Calculations on the band of the O-H stretch of OH bonded to Hf and In (one mode per cell) at the reacting site after the step O-HfCl3* + H2O → O-HfCl2(OH)* + HCl (earlier: HfCl4 binds at O-H and loses Cl as HCl) on a-InGaZnO4 surface at a coverage of 6.9 OH/nm² (1.2 nm² cell) with DFT-PBEsol (remark: such values missed their lab check in r2SCAN+rVV10; one small patch, and a learned potential made the glass; other bonds also changed, which the equation doesn't show; the product may have lower forms) yield a band position (harmonic approximation) of 3624 cm-1.
With r²SCAN molecular dynamics, we obtain for one impact of a neutral 25 eV Ar atom on WS2 monolayer (incident along the normal, aimed at a point 0.1 Å from the middle of the widest gap between the top atoms, on a line that passes 1.73 Å from S at the top and 1.87 Å from S at the top, slab at 0 K, depths below the host's highest atom, negative above it) (remark: one trajectory, not a mean) a slab kinetic energy at 1.2 fs of 0.00 eV, a slab kinetic energy at 7.1 fs of 0.00 eV, a slab kinetic energy at 13.1 fs of 0.01 eV, a slab kinetic energy at 19.3 fs of 0.21 eV, a slab kinetic energy at 26.5 fs of 1.67 eV and a slab kinetic energy at 39.7 fs of 3.88 eV.
With RPBE//rev-vdW-DF2, we obtain for Si3H8* → SiH3SiH2SiH2* + H* on F-precovered, Si-terminated NbSi2(10-12) (16.3 F/nm²) (1.53 nm² cell) (remark: the layer has a lower arrangement that the search missed; the barrier may be far too high, as the path may not begin at the reactant's lowest pose; the surface itself rearranges; counts from the reactant's rearranged layer; the top may be too high, as its layer is in a higher form than the reactant's; may include a further rebuilding of the surface) a TS energy vs. gas-phase reactant of 3.06 eV.
Calculations on substitutional Sn on the As site in zinc blende AsGa (F-43m) with hybrid DFT (HSE06) yield a Sn–Ga nearest-neighbour bond length for charge 0 of 2.53 angstrom and an off-centre displacement of the Sn atom at charge 0 of 0.03 angstrom.
Calculations on the etch step (*N)HfF3 + HF(g) + H2O(g) → *NH + HfF4(g) + H2O(g) (HF breaking the last Hf-N back bond, with H2O as the proton's relay; once the site has reacted with 2 HF; Hf in place of the reacting Si atom; the site also has a dative bond to *NH2) on β-Si3N4(0001) slab capped with 6.0 NH2/nm² and 6.0 NH/nm² (1.50 nm² cell) with r²SCAN+rVV10 (remark: this method missed its lab check on barriers; a higher saddle may lie on the way) yield an E_act (adsorbed reactants → TS) of 1.05 eV, an E_TS (relative to separated reactants) of -0.53 eV, a reverse barrier from the adsorbed products of 1.71 eV and an effective activation energy E_a,eff (largest rise from any state to any subsequent state, desorption included) of 2.78 eV.
With rev-vdW-DF2, we obtain for cleavage of AlHI* into AlH* + I* on a D0₂₃ ZrAl3(110) slab terminated by Al (remark: this method missed its lab check) an activation energy from the adsorbed reactant of 0.04 eV.
With r²SCAN on r²SCAN+rVV10 geometries, we obtain for an F atom (bonded to S, and to Al of the surface) of intact adsorbed SF4 on bare α-Al2O3 (0001) substrate (coverage 0.73 per nm²) (remark: partly dissociated, with a bond stretched by over 18%; at best metastable, as a reacted form is lower; less sure, as electrons probably drifted into a level that the hole pulls down) a Q_Bader of F (final state, incl. core-hole charge) of 0.00 e and a Bader electron gain ΔN of the adsorbate in response to core ionization (overestimates the transferred charge) of 0.34.
Calculations on N trapped at a vacancy in Ta (Im-3m) (vacancies in equilibrium, under 1 bar each of NH3 and H2, if no compound forms) with r²SCAN+rVV10 on rescaled r²SCAN geometries (remark: not checked against measurements; beyond the dilute limit, so only a formal value) yield a common logarithm of the equilibrium N-to-host atom ratio in solid solution at 400 °C of -0.8 and a common logarithm of the equilibrium N-to-host atom ratio in solid solution at 800 °C of 0.7.
With r²SCAN-D4/SMD//B3LYP-D4, we obtain for the aqueous In(OH)2(H2O)-AsH2 + HF reaction (In–As cleavage, InAs cluster model) (3 further explicit waters, etchant at 1 mol/L, a path on which the metal first binds the new group) (remark: this method missed its lab check; in ωB97M-V/SMD it lies below a neighboring minimum, so is no barrier from that side; includes the metal's uptake of water; the metal may hold too few waters) a Gibbs free energy of TS3 (In-As bond cleavage) relative to the separated reactants at 25 °C of 12.7 kJ/mol.
With optB88-vdW//rev-vdW-DF2, we obtain for the surface reaction NiHCl* + H* → NiCl* + H2* on the Al-terminated NiAl(100) surface (remark: the same calculation in rev-vdW-DF2 missed its lab check; no saddle was found on the path) a ΔE_max of the proposed path vs. separately adsorbed reactants of 1.24 eV.
With harmonic transition-state theory on r²SCAN+rVV10//rev-vdW-DF2, we obtain for the reaction HCOOH* → HCO* + OH* on Ir(211) precovered with 1.6 (Cp) per nm² (1.82 nm² cell) (remark: the same calculation in rev-vdW-DF2 missed its lab check on clean surfaces' barriers) a log10(k_f/s⁻¹) at 200 °C of 7.8, a log10(k_f/s⁻¹) at 300 °C of 8.5, a log10(k_f/s⁻¹) at 400 °C of 9.0 and a log10 of the reverse rate constant in s⁻¹ at 300 °C, per site at unit coverages of 0.4.
Calculations on one impact of a neutral 50 eV Kr atom on (2×1)-reconstructed silicon (100) surface with one chlorine atom bonded to each dimer atom (incident along the normal, on a line that passes 1.91 Å from Si 1.2 Å below the top and 0.14 Å from Si 2.5 Å below the top, slab at 0 K, at the moment of the greatest force on the projectile) with r²SCAN molecular dynamics (remark: one trajectory, not a mean) yield a force acting on the projectile of 37.5 eV/Å, an instantaneous distance of the projectile from the nearest silicon atom of 1.63 angstrom and a kinetic energy (KE) of the impinging particle of 23.40 eV.
With DFT (r2SCAN), we obtain for polar orthorhombic (Pca21) ZrO2 with uncompensated vacancies on 1.56% of the O sites ((001) film at 0% biaxial strain, Zr32O63 cell, lowest unconstrained path found for polarization reversal in 32 formula units) (remark: not checked against measurements; a path that begins at a vacancy wasn't tried) a transition-state energy for polarization switching, relative to the initial polar state of 34.8 meV per formula unit.
With r²SCAN + Kubo-Greenwood on PBEsol geometries, we obtain for a random distribution of Ru on the Al sublattice of Al (Fm-3m) (12.0 per 100 lattice sites, atoms at rest, averaged over directions) a residual resistivity ρ_0 of 71.4 micro-ohm cm and a ratio of residual resistivity ρ_0 to defect content of 5.9 μΩ cm per % of sites.
With r²SCAN-D4 on a saddle from the learned potential OrbMol-v2, we obtain for the oxidative addition reaction Ni(CO)3 + HBr → NiHBr(CO)3 in the gas phase (remark: not checked against measurements; DFT didn't confirm this saddle) an electronic energy of the transition structure in step 2 of the 2-step singlet mechanism referenced to the isolated reactants of 34.5 kJ/mol.
Calculations on the reaction Si-OH + CH3OH → Si-OCH3 + H2O of one molecule with one Si-OH bond in amorphous SiO2 network averaging 1/6 OH group per Si atom (model stoichiometry Si36O75H6) (at one 1.61 Å bond picked for a low transition state, with the attacked Si bonded to 4 O, and the leaving O to 1 H and 1 Si at an angle of 121° to the bond) with transition-state theory on r²SCAN+rVV10 (remark: not checked against measurements; the glass is a bond-switching model; may be several orders of magnitude too high; the highest of 2 saddles; no tunnelling or back reaction) yield a log10 of the reaction rate constant k in s⁻¹ at 25 °C, starting from the molecular precursor state beside the bond of -7.3.
Calculations on SiF adsorbed on Si-terminated tetragonal WSi2(112) precovered with 4.8 Cl per nm² (1.24 nm² cell) with RPBE//rev-vdW-DF2 (remark: the same calculation in rev-vdW-DF2 missed its lab check on clean surfaces; the surface itself rearranges) yield a ΔE_ads relative to the clean surface (positive = weaker adsorption) of 0.03 eV.
With HSE06 ΔSCF, we obtain for an added Al atom (bonded to 3 N at 1.85 to 1.91 Å; 2.1 Å into the amorphous Si3N4 from the interface) at a Si dangling bond (backed by three N) with Al in place of the Si (charge -3; spin moment 1 μB; 2.1 Å into the amorphous Si3N4 from the interface) in a stack of SiO2/Si3N4 (remark: atoms' shifts narrowly missed their lab check; one small model of the interface; the mean of any spin-split line; includes a move of the unpaired electrons, which photoemission may not show) an Al 2p core-level binding energy referenced to the a-Si3N4 VBM (calibrated against one experimental line) of 69.76 eV.
Calculations on the gas-phase dissociative ionization e⁻ + LaH(OiPr)2 → LaH(OiPr)⁺ + OiPr + 2 e⁻ with PBE0-D3(BJ)//ωB97X-D3(BJ) (remark: not checked against measurements) yield an E_th (thermochemical, 0 K) of 9.74 eV.
Calculations on W on Zr's site in monoclinic ZrO2 (P21/c) (charge -1, spin 3/2, about C1 symmetry) with PBEsol on HSE06 geometries yield a total spin population on the O atoms of 0.70 electrons, a total spin population on the W atoms of 1.99 electrons and a total spin population on the Zr atoms of 0.31 electrons.
With DFT (r2SCAN), we obtain for a Ga atom (bonded to 4 O; 2.94 Å from the defect) at interstitial H (charge +1; as a hydroxyl; nearest metals Ga at 2.3 Å, Zn at 2.5 Å, Zn at 2.5 Å, Ga at 2.9 Å and Ga at 3.1 Å) in amorphous Ga-Zn oxide (Ga:Zn = 2:1) (remark: not checked against measurements; a learned potential made the glass; without the cell's charged background, about 0.2 eV higher per unit of positive charge; with the core hole its sign may differ) an initial-state Ga 1s core-level shift (CLS) from the mean Ga binding energy in the defect-free film of 0.04 eV and an initial-state Ga 1s core-level binding energy shift relative to the same atom in the defect-free structure of 0.08 eV.
Calculations on Si2H6(ads) → 2 SiH3(ads) on Ru(10-15) with 8.9 preadsorbed O atoms per nm² (1.35 nm² cell) with harmonic transition-state theory on optB88-vdW//rev-vdW-DF2 (remark: the same calculation in rev-vdW-DF2 missed its lab check on clean surfaces' barriers; the layer rearranges into a higher form than its reference, and a lower one may exist; the search may have missed a lower arrangement of the layer) yield a log10 of the reverse rate constant in s⁻¹ at 300 °C, per site at unit coverages of -10.7 and a log10 of the unblocked reaction probability per gas-surface encounter at 300 °C (no blocking by the layer) of -0.1.
Calculations on a vacancy on the Ga site near the interface of SiO2 on both polar surfaces of Al0.25Ga0.75N (1.2 Å into the Al0.25Ga0.75N from interface 2, the N face, (000-1), of Al0.25Ga0.75N against SiO2, at a site bonded to 4 N, Fermi level at the VBM of Al0.25Ga0.75N, against α-Ga) with HISS (remark: one site in one model; the defect moves or rebonds away from this site; a hybrid's energy for a metal is a doubtful reference; not checked against measurements) yield a defect formation energy in charge state -1 of 8.60 eV and a defect formation energy in charge state -2 of 10.87 eV.
With r²SCAN+rVV10, we obtain for a single Ta adatom at an A step (with a square microfacet) of Pd(111) (remark: this method missed its lab check on barriers; the adatom is metastable, as it's lower once it enters or rearranges the surface; the program warned about an electronic state; the slab's magnetism may be an artefact) an activation energy for adatom hopping on the upper terrace of 0.147 eV, a step-edge crossing barrier for a downward hop, referenced to the adatom at the upper edge of 1.832 eV and an E_ex for descent of the step (from the upper edge) of 0.352 eV.